Computed values

## an interstitial O2 molecule in amorphous InGaZnO4, at a site beside a void where it rests at charge 0 as a triplet O2 molecule, with O bonded to no metal, and O bonded to no metal, Fermi level at the conduction band minimum, against O2 gas
HSE06 (relaxed in HSE06) results
remark: a learned potential made the glass; not checked against measurements, and a related check on crystals missed; without dispersion; one site in one model
E_f (q = 0): 1.12 eV
E_f (q = -1): 0.04 eV
E_f (q = -2): -0.12 eV

## SiBr3I* → SiBr3* + I* on the Si-terminated C54-TiSi2(111) surface
harmonic transition-state theory on rev-vdW-DF2 results
remark: this method missed its lab check on barriers
log10(k_1/s⁻¹), forward step, T = 200 °C: 11.0
log10(k_1/s⁻¹), forward step, T = 300 °C: 11.3
log10(k_1/s⁻¹), forward step, T = 400 °C: 11.5
log₁₀(k_−1/s⁻¹), reverse step, per site with θ = 1 for each reacting adsorbate, T = 300 °C: 0.0
log10 of the reactive uptake coefficient per gas-surface collision at T = 300 °C: -1.5

## tetragonal (P42/nmc) ZrO2 with Ga on 6.25% of the cation sites and compensating vacancies on 1.56% of the O sites, clamped to the polar phase's (001) plane at -2% biaxial strain, in its own lowest orientation, one quasi-random Zr30Ga2O63 cell
r2SCAN+rVV10 results
calculated density: 6.179 g cm⁻³
effective frequency of the polar lattice vibrations: 253 1/cm

## H transfer from adsorbed Mo(N(CH3)2)4 to the surface to form Mo(CH3NCH2)(N(CH3)2)3* + H* on Mo(110) already covered with 9.1 C atoms/nm², A = 1.75 nm²
harmonic transition-state theory on RPBE//rev-vdW-DF2 results
remark: the surface itself rearranges; the layer rearranges into a lower form than its reference; the layer has a lower arrangement that the search missed; counts from the reactant's rearranged layer; may include a further rebuilding of the surface
log₁₀(k_−1/s⁻¹), reverse step, per site with θ = 1 for each reacting adsorbate, T = 300 °C: -6.6

## a-Ta2O5 with a surface OH coverage of 4.7 per nm², reaction O-H* + Ru(C6H6)(chd) → O-Ru(C6H6)(chd·H)* (Ru(C6H6)(chd) = (benzene)(1,3-cyclohexadiene)ruthenium), supercell area of 1.27 nm²
r2SCAN+rVV10 results
remark: this method missed its lab check on barriers; a lower path may exist; one patch of a glass that a learned potential made; the slab has a lower form
E_a from the adsorbed state: 0.63 eV
saddle-point energy relative to the isolated reactants: -0.61 eV

## monoclinic HfO2 (P21/c), Au on Hf's site, charge +2, spin 1/2, about C1 symmetry, nucleus: O with 4 Hf at 2.15 to 2.24 Å, 2.52 Å from the atom with the most spin
r2SCAN on HSE06 geometries results
remark: in a test radical the isotropic part was over 25% off the all-electron value
isotropic ¹⁷O hyperfine constant A_iso: -7.13 MHz
¹⁷O anisotropic hfi parameter (A∥ − a)/2: -5.95 MHz

## Al interstitial in a-MgAl2O4, charge state q = +3, arithmetic mean over cells
DFT (r2SCAN) results
remark: a learned potential made the glass
Bader charge of Al in the initial state of the migration: 2.58 e
total magnetic moment in the initial state of migration: 0 Bohr magnetons
d_NN(Al) in the initial state of migration: 1.76 Å
strain energy of the amorphous host at the initial state of the hop: 8.27 eV

## TaN (P-6m2, no. 187), ruthenium substitutional on nitrogen, rich conditions defined by equilibrium with the elemental solids or by vacancy formation energies falling to zero, other intermetallic or compound phases disregarded
optB86b-vdW on r2SCAN geometries results
remark: not checked against measurements; may not be converged with the cell's size
Ru impurity formation energy in the Ta-rich limit, referenced to bulk Ru: 8.20 eV
Ru impurity formation energy in the N-rich limit, referenced to bulk Ru: 10.87 eV

## CH3C(C)CC(CH)CH2 + O → CH2C(C)CC(CH)CH2 + OH reaction with all species adsorbed on Ru(10-15)
rev-vdW-DF2 results
remark: this method missed its lab check
E_a relative to separately adsorbed reactants: 1.11 eV

## gaseous bis(1-dimethylamino-2-methyl-2-propoxo)germanium (Ge(dmamp)2), C atom (bonded to 2 H, N and C; C-N 1.47 Å, C-C 1.56 Å), gas phase, single molecule
r2SCAN ΔSCF on r2SCAN+rVV10 geometries results
C 1s binding energy (referenced to the vacuum level, calibrated to one measured line): 290.67 eV
XPS chemical shift of C 1s vs. C bonded to 4 H in CH4(g): -0.17 eV
C 1s CLS in the initial-state approximation, relative to C bonded to 4 H in an isolated CH4 molecule: 1.11 eV
core-hole screening part of the C 1s CLS relative to C coordinated to 4 H in an isolated CH4 molecule: -1.28 eV

## Cu2Cd Laves phase (P63/mmc, no. 194), single-crystalline, (10-10) top surface, I ∥ [-12-10], specularity parameter p = 0 at all surfaces
r2SCAN + a Boltzmann size-effect model results
remark: not checked against measurements; its bulk resistivity comes from a calculation that missed its lab check
resistivity at 295 K for a film thickness of 5 nm: 12.3 micro-ohm cm
resistivity at 295 K for a film thickness of 10 nm: 9.65 micro-ohm cm
resistivity at 295 K for a film thickness of 20 nm: 8.10 micro-ohm cm

## splitting of a free RhHCl2 molecule into neutral RhCl2 and H fragments
CCSD(T)//ωB97X-D3(BJ) results
remark: not checked against measurements; a ground state's spin is unsure
BDE at 0 K: 2.38 eV